Simulation summary

gas-phase ligand exchange Ir(acac)(cod) + AlCl3 → Ir(cod)Cl + Al(acac)Cl2, acac: acetylacetonate, cod: 1,5-cyclooctadiene / ωB97X-D3(BJ) / length of the newly formed Ir–Cl bond in the first product: 2.29 angstrom / Mayer bond index for the Ir-Cl bond formed in the first product: 0.84 / Hirshfeld atomic charge of iridium in product 1: 0.24 e / new Al–O bond length in the second product: 1.80 angstrom / Mayer bond order (MBO) of the newly formed Al–O bond in the second product: 1.56 / Al Hirshfeld charge (product 2): 0.47 e